Formula; Symmetry; Theory; Remark; Energy of mixing from RuAl and NiAl in the Pm-3m structure [meV/atom]
tetragonal Al2RuNi; P4/mmm; PET-OMat-S (machine-learned potential); doubtful: the cell and its end members may not have kept one structure; -79.73